Calculated properties

[PBEsol+DMFT] Ti₂CoPt₂CuAl₂ (P-4m2) (remark: not the ground state): largest lasting magnetic moment of any d shell in the paramagnetic regime = 1.352 μ_B, max. d-shell μ_inst = 1.708 μ_B
[PBEsol+DMFT] Pt₃Ir₂Co₅ (P3m1), biaxial ε_∥ = +0.75%, (0001) plane: largest lasting magnetic moment of any d shell in the paramagnetic regime = 1.229 μ_B, max. d-shell μ_inst = 1.766 μ_B, effective mass enhancement = 2.454
[PBEsol+DMFT] Y₂CoNi₄Si₃ (P-4m2), pressurized to 2 GPa: largest lasting magnetic moment of any d shell in the paramagnetic regime = 1.041 μ_B, max. d-shell μ_inst = 1.651 μ_B, effective mass enhancement = 2.063
[PBEsol+DMFT] HfZr₂CoNi₂Al₃ (Amm2), (001) plane strained biaxially by +2%, remaining dimensions unchanged: largest lasting magnetic moment of any d shell in the paramagnetic regime = 0.140 μ_B, max. d-shell μ_inst = 1.367 μ_B, effective mass enhancement = 1.132
[PBEsol+DMFT] Y₂PdAg (Fm-3m), in the Sc₂PdAg lattice: largest lasting magnetic moment of any d shell in the paramagnetic regime = 0.012 μ_B, max. d-shell μ_inst = 0.779 μ_B, effective mass enhancement = 1.004
[PBEsol+DMFT] KPdF₆ (R-3m), -2.4% uniaxial strain parallel to [1-100]: largest lasting magnetic moment of any d shell in the paramagnetic regime = 0.742 μ_B, max. d-shell μ_inst = 1.391 μ_B
[PBEsol+DMFT] Mn₂Co₃Pt₄Ni₃ (P2/m): largest lasting magnetic moment of any d shell in the paramagnetic regime = 3.624 μ_B, max. d-shell μ_inst = 3.772 μ_B
[PBEsol+DMFT] TiTaFeIr (F-43m): largest lasting magnetic moment of any d shell in the paramagnetic regime = 1.477 μ_B, max. d-shell μ_inst = 2.103 μ_B
[PBEsol+DMFT] cubic FeZrF₆: largest lasting magnetic moment of any d shell in the paramagnetic regime = 3.912 μ_B, max. d-shell μ_inst = 3.924 μ_B
[PBEsol+DMFT] LaMnGe (P4/nmm), +2% uniaxial strain parallel to [001]: largest lasting magnetic moment of any d shell in the paramagnetic regime = 2.500 μ_B, max. d-shell μ_inst = 2.980 μ_B
[PBEsol+DMFT] Fe₃Al₂Ge (P-3m1): largest lasting magnetic moment of any d shell in the paramagnetic regime = 0.371 μ_B, max. d-shell μ_inst = 1.673 μ_B, effective mass enhancement = 1.488
[PBEsol+DMFT] Ca₂ReRh₃ (R-3m): largest lasting magnetic moment of any d shell in the paramagnetic regime = 0.049 μ_B, max. d-shell μ_inst = 1.160 μ_B, effective mass enhancement = 1.062
[PBEsol+DMFT] HfTa₂VS₈ (P2/m): largest lasting magnetic moment of any d shell in the paramagnetic regime = 1.869 μ_B, max. d-shell μ_inst = 2.376 μ_B, effective mass enhancement = 2.890
[PBEsol+DMFT] ZrVNi₂Si₄ (P4mm): largest lasting magnetic moment of any d shell in the paramagnetic regime = 0.269 μ_B, max. d-shell μ_inst = 1.869 μ_B, effective mass enhancement = 1.250
[PBEsol+DMFT] Ti2Sn (P63/mmc): largest lasting magnetic moment of any d shell in the paramagnetic regime = 0.221 μ_B, max. d-shell μ_inst = 1.695 μ_B, effective mass enhancement = 1.264
[PBEsol+DMFT] Zr₂VS₄Te₂ (Cm), applied [010]–[001] shear of +4.5%: largest lasting magnetic moment of any d shell in the paramagnetic regime = 1.412 μ_B, max. d-shell μ_inst = 2.140 μ_B, effective mass enhancement = 2.201